DFT results

ordered Sn0.25Ge0.125Si0.625 in Pmm2, #25 by PBEsol => E_f 0.09 eV atom⁻¹
Hg6Se4TeS in Cm by LDA (remark: doubtful: it includes the strain energy of another functional's geometry) => E_f -0.18 eV atom⁻¹
Mo4RuAlN2 in P-6m2 by TM (remark: doubtful: it includes the strain energy of another functional's geometry) => E_f -0.18 eV atom⁻¹
HgMn3Te4 in Pm, #6 by r2SCAN (remark: not the ground state) => E_f -0.47 eV atom⁻¹
Mg2SeTe in P4/mmm by PBEsol => E_f -0.99 eV atom⁻¹
RbHg4P2Bi in R-3m by HSE06 => E_f -0.05 eV atom⁻¹
FrMgI3 in P63/mmc by PET-MAD-S 1.6+D3(BJ) (machine-learned potential) => E_f -1.71 eV atom⁻¹
Bi2ZnMg2 in P3m1, #156 by HSE06 (remark: doubtful: it includes the strain energy of another functional's geometry) => E_f -0.19 eV atom⁻¹
HgPb4S3Se2 in I4mm, #107 by PBEsol => E_f -0.44 eV atom⁻¹
Ta4Sr2Pb3Ba3O18 in P-6, #174 by PBEsol => E_f -2.65 eV atom⁻¹
TlRbCs2Cl4 in I4/mmm, #139 by PBEsol => E_f -1.74 eV atom⁻¹
Y3AuAl3Si2 in P-62m by PET-OMat-S (machine-learned potential) => E_f -0.74 eV atom⁻¹